Simulation summary

Nb6MoCo5 (space group No. 71) by PBEsol => N(E) within ~0.4 eV of E_F 1.014 states/eV per atom, near-E_F spin polarization 5.06 %, largest on-site spin moment 1.344 μB
WV2MoSe8 (space group No. 8), -1.6% biaxial strain in the (100) plane by r2SCAN-L => N(E) within ~0.4 eV of E_F 0.413 states/eV per atom
NbCo3NiAg (space group No. 8), Cm order with 33% unlike pairs by PBEsol => N(E) within ~0.4 eV of E_F 1.176 states/eV per atom, near-E_F spin polarization -37.73 %, largest on-site spin moment 0.825 μB, E − E(R3m ordering) 0.831 meV atom⁻¹
HfVSn2S8 (space group P3m1), +1% biaxial strain in the (0001) plane by LDA => N(E) within ~0.4 eV of E_F 0.268 states/eV per atom, near-E_F spin polarization 73.55 %, largest on-site spin moment 1.134 μB